{"formula": "monoclinic SbTeSe3", "sg": "P21/m, no. 11", "case": "at 6 GPa", "xc": "r2SCAN", "volume [Å³/atom]": 25.0}
{"formula": "TiWInC", "sg": "P63mc", "xc": "r2SCAN+rVV10", "density of states within about 0.2 eV of the Fermi level [states/eV per atom]": 0.384}